Computed values

the pre-reactive complex for the protonolysis reaction RhClF2 + HF → RhF3 + HCl in the gas phase (triplet state) was studied in ωB97X-D3(BJ), where its S_rel (298 K, 1 bar, separated reactants as zero) equals -121.0 J/(mol K), its net charge of the first reactant fragment from Hirshfeld population analysis equals -0.12 e and its net unpaired spin population on the atoms from the first reactant equals 2.00. Within CCSD(T)//ωB97X-D3(BJ), the gas-phase dissociative ionization e⁻ + SiF4(NHMe2) → SiF3(NHMe2)⁺ + F + 2 e⁻ (remark: not checked against measurements) is found to have a thermochemical onset at 0 K of 11.85 eV. Gold at a substitutional site adjacent to vanadium at an interstitial site in elemental silicon (charge +1, spin 1/2, about C2v symmetry, nucleus: V with 9 Si at 2.43 to 2.77 Å and 1 Au at 2.75 Å, part of the defect and with the most spin) was studied in r2SCAN on HSE06 geometries (remark: the ground state is unsure; may be spin-contaminated), where its net unpaired spin inside the atomic Voronoi polyhedron equals 1.948 electrons. Within r2SCAN-D4/SMD//B3LYP-D4, the formation of ScFCl2(H2O) and Sc(OH)3(H2O) from HF and Sc(OH)2(OScCl2(H2O))(H2O) in aqueous solution (1 molar in pure water, molecules treated as undissociated, explicit solvent omitted) (remark: checked against only a few measurements; the continuum hydrates HF too weakly) is found to have a ΔG at 25 °C of -19.2 kJ/mol.